Calculated properties

| Crystal | Symmetry | System | Functional | Remark | Result |
|---|---|---|---|---|---|
| TaIrV | Pnma | - | GGA-PBEsol | without LO-TO splitting | highest zone-center phonon 330 cm⁻¹ |
| Mg4SnSiO8 | F-43m | +1.5% biaxial strain in the (001) plane | PBE+D3(BJ) | - | calculated band gap 2.9 eV |
| LiInFe4O8 | F-43m | - | MACE-MPA-0 (machine-learned potential) | not the ground state | bulk modulus 132 GPa |
| KLaPt2Sb2 | Pmm2 | -0.5% (001) biaxial strain | PET-OMat-S (machine-learned potential) | - | energy relative to the unstrained cell 0.202 meV/atom; mean in-plane stress, positive in tension -0.237 GPa |